Calculated properties

triclinic Al4Sc2GaInO12 (space group P-1, #2) was studied in r²SCANh (remark: doubtful: it includes the strain energy of another functional's geometry), where its formation energy referenced to the P21/c phases of InScAl2O6 and GaScAl2O6 equals 12.02 meV per atom.